DFT results

A surface N atom (bonded to H and Si, and to Hf of the adsorbate; accepting an H bond from N; 0.1 Å above the adsorbate-free surface's top heavy atom) beside the adsorbed product of the step N-H* + Hf(OtBu)4 → N-Hf(OtBu)3* + tBuOH on (0001)-oriented β-Si3N4 with surface concentrations of 6.0 × 10¹⁴ NH2/cm² and 6.0 × 10¹⁴ NH/cm² (coverage 0.67 per nm²) was studied in r2SCAN ΔSCF on r2SCAN+rVV10 geometries (remark: its lab check passed, but had no case like this; the product may have lower forms), where its BE(N 1s) relative to E_vac of the surface prior to adsorption (single-line experimental calibration) equals 400.46 eV, its N 1s chemical shift referenced to the substrate's own N 1s line equals 0.04 eV, its N 1s core-level shift excluding final-state screening, relative to the same line of the substrate equals -0.02 eV and its final-state (screening) contribution to the N 1s binding energy shift from the substrate line equals 0.06 eV.